DFT results

HSE06 gives K₆Ti₂O₇ (P2₁/c) (carriers: electrons) an electron mass in HSE06, in the lightest direction of 0.56 mₑ, an electron mass in HSE06, in the heaviest direction of 0.64 mₑ, an assured density-of-states mass of the electrons in HSE06 of 0.58 mₑ, a complexity factor of the electrons in HSE06 of 1, an assured complexity factor of the electrons in HSE06 of 1 and a least vertical distance from the electrons' band to the next, near its edge, in HSE06 of 1.16 eV.
HSE06 predicts that Mg3WO6 (P21/c) (carriers: electrons) has an electron mass in HSE06, in the lightest direction of 1.45 mₑ, an electron mass in HSE06, in the heaviest direction of 2.43 mₑ, an assured density-of-states mass of the electrons in HSE06 of 1.55 mₑ, a complexity factor of the electrons in HSE06 of 1.7, an assured complexity factor of the electrons in HSE06 of 0.9 and a least vertical distance from the electrons' band to the next, near its edge, in HSE06 of 0.02 eV.
HSE06 gives Ag2BeSiS4 (Pc) (carriers: electrons) an electron mass in HSE06, in the lightest direction of 0.25 mₑ, an electron mass in HSE06, in the heaviest direction of 0.33 mₑ, an assured density-of-states mass of the electrons in HSE06 of 0.27 mₑ, a complexity factor of the electrons in HSE06 of 1, an assured complexity factor of the electrons in HSE06 of 1 and a least vertical distance from the electrons' band to the next, near its edge, in HSE06 of 0.62 eV.
HSE06 predicts that Pb₃TiO₅ (P2₁) (carriers: electrons) has an electron mass in HSE06, in the lightest direction of 1.08 mₑ, an electron mass in HSE06, in the heaviest direction of 3.60 mₑ, an assured density-of-states mass of the electrons in HSE06 of 2.33 mₑ, a complexity factor of the electrons in HSE06 of 2.2, an assured complexity factor of the electrons in HSE06 of 2 and a least vertical distance from the electrons' band to the next, near its edge, in HSE06 of 0.11 eV.
HSE06 predicts that MgGa₂SnAs₄ (I4̄2m) (carriers: electrons) has an electron mass in HSE06, in the lightest direction of 0.08 mₑ, an electron mass in HSE06, in the heaviest direction of 0.08 mₑ, an assured density-of-states mass of the electrons in HSE06 of 0.08 mₑ, a complexity factor of the electrons in HSE06 of 0.9, an assured complexity factor of the electrons in HSE06 of 0.9 and a least vertical distance from the electrons' band to the next, near its edge, in HSE06 of 0.82 eV.